Calculated properties

MnHf$_{3}$Se$_{8}$ (space group R$\bar{3}$m); r2SCAN+rVV10; density of states at the Fermi energy including spin-orbit interaction: 0.17 per eV per atom
Sr2PdAu3Zn4 (space group P-4m2); r2SCAN meta-GGA; density of states at the Fermi energy including spin-orbit interaction: 0.42 per eV per atom
LaY3Te4 (space group Cmmm); r2SCAN+rVV10; density of states at the Fermi energy including spin-orbit interaction: 0.58 per eV per atom
Sc2Pt2Ge3 (space group Cmcm); r2SCAN meta-GGA; density of states at the Fermi energy including spin-orbit interaction: 0.32 per eV per atom